HSE06 on r2SCAN geometries gives an O atom (bonded to 3 In; 2.63 Å from the defect) at an O vacancy holding two H (charge +2; as one H on metal and a hydroxyl; the missing O was bonded to 2 In and 1 Ga; nearest metals Ga at 1.9 Å, In at 2.0 Å, In at 2.3 Å, Ga at 3.3 Å and Zn at 3.6 Å) in amorphous InGaZnO4 (cooled at 3 K/ps) (remark: such values missed their lab check; a learned potential made the glass) a nuclear quadrupole coupling constant C_Q of ¹⁷O of 4.67 MHz.